Within DFT (r2SCAN), Ca3SiO4Br2 (P-1) is found to have an elastic tensor component C11 of 127 GPa, an elastic tensor component C12 of 45.2 GPa, an elastic tensor component C13 of 25.9 GPa, an elastic tensor component C22 of 85.4 GPa, an elastic tensor component C23 of 36.0 GPa and an elastic tensor component C33 of 78.1 GPa.
C20H38N2O8 (P-1) was studied in r2SCAN+rVV10, where its elastic tensor component C44 equals 8.0 GPa, its elastic tensor component C55 equals 8.1 GPa, its elastic tensor component C66 equals 5.2 GPa, its elastic tensor component C14 equals -0.7 GPa, its elastic tensor component C15 equals -4.0 GPa and its elastic tensor component C16 equals 1.2 GPa.
Within DFT (r2SCAN), BaMg4Ga2 (Cmmm) is found to have an elastic tensor component C44 of 39.0 GPa, an elastic tensor component C55 of 28.4 GPa and an elastic tensor component C66 of 38.3 GPa.
Within DFT (r2SCAN), Cu(O2)(SeO3) (P212121) is found to have an elastic tensor component C11 of 15.6 GPa, an elastic tensor component C12 of 15.3 GPa, an elastic tensor component C13 of 11.2 GPa, an elastic tensor component C22 of 23.7 GPa, an elastic tensor component C23 of 12.0 GPa and an elastic tensor component C33 of 36.9 GPa.
C16H12K2O6 (P21/c) was studied in r2SCAN+rVV10, where its elastic tensor component C11 equals 107 GPa, its elastic tensor component C12 equals 30.5 GPa, its elastic tensor component C13 equals 15.8 GPa, its elastic tensor component C22 equals 24.4 GPa, its elastic tensor component C23 equals 13.7 GPa and its elastic tensor component C33 equals 23.4 GPa.
beta-Ni2As2O7 (C2/m) was studied in r2SCAN+U, where its elastic tensor component C44 equals 84.8 GPa, its elastic tensor component C55 equals 60.5 GPa, its elastic tensor component C66 equals 48.5 GPa, its elastic tensor component C15 equals 16.0 GPa, its elastic tensor component C25 equals 16.0 GPa and its elastic tensor component C35 equals 4.3 GPa.
MnNbSe4 (P2/m) was studied in r2SCAN+rVV10, where its elastic tensor component C46 equals 4.7 GPa.
Ba2PbF8 (Cm) was studied in DFT (r2SCAN), where its elastic tensor component C46 equals -2.1 GPa.
C7H12N6 (P-1) was studied in r2SCAN+rVV10, where its elastic tensor component C44 equals 13.1 GPa, its elastic tensor component C55 equals 19.5 GPa, its elastic tensor component C66 equals 14.6 GPa, its elastic tensor component C14 equals 0.9 GPa, its elastic tensor component C15 equals 2.6 GPa and its elastic tensor component C16 equals -13.5 GPa.
ScCuGa2 (Cmcm) was studied in DFT (r2SCAN), where its elastic tensor component C11 equals 198 GPa, its elastic tensor component C12 equals 48.8 GPa, its elastic tensor component C13 equals 92.0 GPa, its elastic tensor component C22 equals 191 GPa, its elastic tensor component C23 equals 51.3 GPa and its elastic tensor component C33 equals 174 GPa.
La2Ni16Al (R3m) was studied in DFT (r2SCAN), where its elastic tensor component C11 equals 254 GPa, its elastic tensor component C12 equals 113 GPa, its elastic tensor component C13 equals 92.2 GPa, its elastic tensor component C33 equals 281 GPa, its elastic tensor component C44 equals 64.3 GPa and its elastic tensor component C14 equals -3.9 GPa.
Within DFT (r2SCAN), LaPt4Ga6 (P-6m2) is found to have an elastic tensor component C11 of 192 GPa, an elastic tensor component C12 of 116 GPa, an elastic tensor component C13 of 119 GPa, an elastic tensor component C33 of 196 GPa and an elastic tensor component C44 of 52.7 GPa.
Within DFT (r2SCAN), ZnSnF6 (R-3) is found to have an elastic tensor component C15 of -1.5 GPa.
NaI·2H2O (P-1) was studied in r2SCAN+rVV10, where its elastic tensor component C24 equals 0.5 GPa, its elastic tensor component C25 equals 0.6 GPa, its elastic tensor component C26 equals -0.2 GPa, its elastic tensor component C34 equals 1.1 GPa, its elastic tensor component C35 equals -0.6 GPa and its elastic tensor component C36 equals 0.5 GPa.
S (P212121) was studied in r2SCAN+rVV10, where its elastic tensor component C44 equals 10.9 GPa, its elastic tensor component C55 equals 8.3 GPa and its elastic tensor component C66 equals 7.0 GPa.
Within DFT (r2SCAN), Sr2MgCu2 (P4/mbm) is found to have an elastic tensor component C11 of 37.1 GPa, an elastic tensor component C12 of 32.2 GPa, an elastic tensor component C13 of 26.1 GPa, an elastic tensor component C33 of 50.3 GPa, an elastic tensor component C44 of 24.0 GPa and an elastic tensor component C66 of 23.2 GPa.